a-SiO2 (4.1 OH/nm²), reaction O-H* + O-Zr(NEt2)3* → (O)2Zr(NEt2)2* + HNEt2 (later ligand exchange; following O-H* + Zr(NEt2)4 → O-Zr(NEt2)3* + HNEt2; the grafted Zr is bonded to one O of the surface), simulation box cross-sectional area: 1.45 nm2 by RPBE//r²SCAN+rVV10 (remark: not checked against measurements; one patch of a glass that a learned potential made) → energy of reaction to the separated products at the best site found -1.05 eV